DFT-r2SCAN run on AgK₃Ge₄ (space group Pmmn, no. 59) finished: hole mass (along c) = 0.17 m_e, hole mass (along a) = 0.76 m_e
r2SCAN+rVV10 run on Am₂CuKSe₄ (space group Cmcm, no. 63) finished: calculated band gap = 0.00 eV
r2SCAN+rVV10 run on PuPb₂KBr₈ (space group P2/m, no. 10) finished: magnetisation = 0.13 T
DFT-r2SCAN run on TiNb5Mo6 (space group Immm) finished: interband ε2 (3 eV) = 21, interband ε2 (5 eV) = 20